First-principles data

According to hybrid DFT (HSE06), substitutional nitrogen (N_O) near the interface in an amorphous HfO₂-on-InGa₃Zn₂O₈ stack, both layers amorphous (5.5 Å into the amorphous HfO2 from interface 1, at a site bonded to 4 Hf, Fermi level at the VBM of amorphous InGa3Zn2O8, against N2 molecules and O2 molecules) (remark: one site in one model; not checked against measurements) has a defect formation energy in charge state 0 of 5.21 eV and a defect formation energy in charge state -1 of 7.67 eV.

At the rev-vdW-DF2 level, the band of the Hf-O stretch of O bonded to two Hf (one mode per cell) at the reacting site after the step O-H* + O-HfCl3* → (O)2HfCl2* + HCl (earlier: HfCl4 binds at O-H and loses Cl as HCl) on hydroxylated (1̄11) surface of monoclinic HfO₂ with 2.3 terminal OH/nm² and 2.3 bridging OH/nm² (1.3 nm² cell) (remark: not checked against measurements; the product may have lower forms; less sure, as it couples to atoms that were held) shows an IR band intensity per simulation cell (electric field along the surface normal) of 19 km/mol.

According to DFT (r2SCAN), a Zn atom (bonded to 4 O; 3.30 Å from the defect) at interstitial H (charge -1; as a hydroxyl; nearest metals Ga at 2.4 Å, Ga at 2.5 Å, Zn at 2.8 Å, Ga at 2.8 Å and Zn at 3.3 Å) in amorphous gallium-zinc oxide (1:2 Ga:Zn) (remark: such values missed their lab check; a learned potential made the glass; it may ionize in a larger cell; metals trap two of the electrons, and in HSE06 such forms are almost never as stable as charge +1; includes a lasting rearrangement of the glass) has a ⁶⁷Zn quadrupole coupling C_Q (eQV_zz/h) of 23.2 MHz and an electric-field-gradient (EFG) asymmetry η of 0.07.

According to ωB97M-V/SMD//B3LYP-D4, aqueous-phase Si–N bond breaking by H₃PO₄ in silicon nitride modeled by the Si(NH₂)₂(OH)-NHSiH₃ cluster (2 further explicit waters, etchant at 1 mol/L, associative path) (remark: this method missed its lab check) has a Gibbs free energy of association of the separated reactants into the reactant complex at 25 °C of -21.9 kJ/mol, a G_rel of the Si–O bond-forming, H-transfer transition state TS1 (25 °C, zero at separated reactants) of 6.5 kJ/mol, a Gibbs free energy at 25 °C of adduct intermediate Int1 referenced to the infinitely separated reactants of -62.9 kJ/mol, a free energy of the second transition state (formation of the Si–O bond) relative to the isolated reactants at 25 °C of -27.4 kJ/mol, a ΔG of the second intermediate vs. separated reactants (adduct, 25 °C) of -41.5 kJ/mol and a ΔG(separated reactants → TS3) at 25 °C with 2 H transfers in TS3 of -16.8 kJ/mol.

At the hybrid DFT (HSE06) level, the point defect Mo_Cd in zinc blende CdTe (F4̄3m) (net spin 2 μB at charge +2 and 3 μB at charge +1) (remark: such barriers missed their lab check, and real ones can be far lower) shows a Marcus barrier for conduction-band electron capture by the +2 charge state of 0.36 eV and a Marcus-theory energy barrier to hole capture, initial charge +1 of 0.00 eV.

At the ωB97M-V/SMD//B3LYP-D4 level, Si–F bond cleavage in Si(OH)₃-F by OH⁻ in aqueous solution (no further explicit waters, etchant at 1 mol/L, associative path) (remark: this method missed its lab check; with so few waters the barrier may be far off) shows a Gibbs free energy barrier at 25 °C (largest rise from the reactants or any preceding minimum) of 56.5 kJ/mol and a per-bond log10 TST rate (rate in s⁻¹) for 1 M etchant at T = 25 °C of 2.9.

According to LAK on r2SCAN geometries, an O atom (bonded to 3 Ga; 1.94 Å from the defect) at interstitial H (charge +1; as a hydroxyl; nearest metals Ga at 2.5 Å, Ga at 2.5 Å, Ga at 2.8 Å, Ga at 2.9 Å and Ga at 3.2 Å) in amorphous Ga2O3 (remark: such values missed their lab check; a learned potential made the glass; includes a lasting rearrangement of the glass) has an oxygen-17 quadrupolar coupling C_Q of 4.39 MHz.

According to DFT-PBEsol, the band of the antisymmetric C-H stretch of CH3 bonded to Si (4 modes per cell) at the reacting site after the step O-H* + SiMe3(OEt) → O-SiMe2(OEt)* + CH4 on OH-terminated amorphous SiO₂ (4.1 OH nm⁻²) (1.5 nm² cell) (remark: such values missed their lab check in r2SCAN+rVV10; one small patch, and a learned potential made the glass; the product may have lower forms) has a mean harmonic wavenumber weighted by IR intensity of 3044 cm-1.

According to LAK on r2SCAN geometries, an O atom (bonded to 3 In; 2.64 Å from the defect) at an O vacancy (charge +2; the missing O was bonded to 2 In and 2 Zn; nearest metals In at 2.1 Å, Zn at 2.4 Å, In at 2.5 Å, Zn at 2.7 Å and Zn at 2.9 Å) in amorphous 5:1:3 indium-gallium-zinc oxide (remark: such values missed their lab check; a learned potential made the glass; includes a lasting rearrangement of the glass) has an oxygen-17 quadrupolar coupling C_Q of 4.30 MHz.

According to RPBE on r2SCAN geometries, the point defect Y_Nb in Nb (Im3̄m) (remark: not checked against measurements) has a solution energy of Y relative to bulk Y of 1.51 eV.

At the HSE06 ΔSCF on r2SCAN geometries level, an In atom (neighbours O at 2.05, 2.14, 2.20 and 2.42 Å; H at 1.74 Å; nearest metal Ga at 3.24 Å; 1.74 Å from the defect) at an O vacancy with one H 2.1 Å away (charge -1; as H on metal; the missing O was bonded to 2 In and 1 Ga; the metals nearest to the vacant site are Ga at 1.6 Å, In at 2.0 Å, In at 2.2 Å, In at 3.7 Å and Ga at 3.7 Å) in amorphous In-Ga oxide (In:Ga = 1:1) (remark: not checked against measurements; a learned potential made the glass; it may ionize in a larger cell; metals trap two of the electrons, and in HSE06 such forms are almost never as stable as charge +1; without the cell's charged background, about 0.2 eV higher per unit of positive charge) shows a XPS chemical shift ΔE_b of the In 3d level relative to its mean in the defect-free film of -0.14 eV.

At the collision-limit rate theory on PW6B95-D3(BJ)//ωB97X-D3(BJ) level, the gas-phase ligand exchange PtCl2(CO)2 + Al(N(CH3)2)3 → Pt(N(CH3)2)Cl(CO)2 + Al(N(CH3)2)2Cl (remark: not checked against measurements; no saddle was found, and the real rate may be far lower; one step's saddle wasn't found in DFT; the pair may be trapped as a complex) shows a log10 of an upper limit on the rate constant (cm³ molecule⁻¹ s⁻¹) at 100 °C in the high-pressure limit of -9.8, a log10 of an upper limit on the rate constant (cm³ molecule⁻¹ s⁻¹) at 200 °C in the high-pressure limit of -9.7, a log10 of an upper limit on the rate constant (cm³ molecule⁻¹ s⁻¹) at 300 °C in the high-pressure limit of -9.7 and a log10 of an upper limit on the rate constant (cm³ molecule⁻¹ s⁻¹) at 400 °C in the high-pressure limit of -9.7.